Simulation summary

Q: What does PBEsol on HSE06 geometries give for a Ge dangling bond (backed by three Ge) (charge -1; 0.5 Å into the Ge from the interface; nearest its centre are Ge at 0.0 Å, Ge at 2.5 Å and Ge at 2.5 Å) in a stack of nitrided GeO2 on Ge(001) (remark: atoms' shifts narrowly missed their lab check; one small model of the interface)?
A: The initial-state Ge 2p binding-energy shift caused by the defect (one atom 4.1 Å from the defect's centre, the higher in value of 2 sorts there) is -0.25 eV and the initial-state Ge 2p binding-energy shift caused by the defect (one atom 4.2 Å from the defect's centre) is -0.29 eV.

Task: estimate the PBEsol on HSE06 geometries result for a Ge vacancy (charge -1; spin moment 1 μB; 2.1 Å into the Si0.5Ge0.5 from the interface; nearest its centre are Si at 1.9 Å, Si at 1.9 Å and Ge at 2.1 Å) in a stack of pseudomorphic Si0.5Ge0.5 on Si(001) (remark: atoms' shifts narrowly missed their lab check; one small model of the interface).
Answer: initial-state Ge 2p binding-energy shift caused by the defect (one atom 3.7 Å from the defect's centre) -0.23 eV, initial-state Ge 2p binding-energy shift caused by the defect (mean over 3 atoms 3.8 Å from the defect's centre) -0.23 eV, initial-state Si 2p binding-energy shift caused by the defect (one atom 3.8 Å from the defect's centre) -0.22 eV, initial-state Si 2p binding-energy shift caused by the defect (mean over 4 atoms 3.9 Å from the defect's centre) -0.34 eV and initial-state Si 2p binding-energy shift caused by the defect (one atom 4.4 Å from the defect's centre) -0.19 eV

Task: estimate the PBEsol on HSE06 geometries result for a Si dangling bond (backed by two Si and one Ge, a centre of the Pb family) (charge 0; spin moment 1 μB; 0.9 Å into the Si0.5Ge0.5 from the interface; nearest its centre are Si at 0.0 Å, Si at 2.3 Å and Si at 2.3 Å) in a stack of SiO2 on strained Si0.5Ge0.5(001) lattice-matched in plane to Si (remark: atoms' shifts narrowly missed their lab check; one small model of the interface; the alloy is an ordered stand-in).
Answer: initial-state Ge 2p binding-energy shift caused by the defect (one atom 3.7 Å from the defect's centre) -0.01 eV, initial-state Si 2p binding-energy shift caused by the defect (one atom 3.7 Å from the defect's centre) -0.02 eV, initial-state Si 2p binding-energy shift caused by the defect (one atom 3.8 Å from the defect's centre) -0.01 eV, initial-state Ge 2p binding-energy shift caused by the defect (one atom 3.8 Å from the defect's centre) 0.02 eV, initial-state Ge 2p binding-energy shift caused by the defect (one atom 3.9 Å from the defect's centre) -0.02 eV and initial-state Si 2p binding-energy shift caused by the defect (one atom 4.0 Å from the defect's centre) -0.01 eV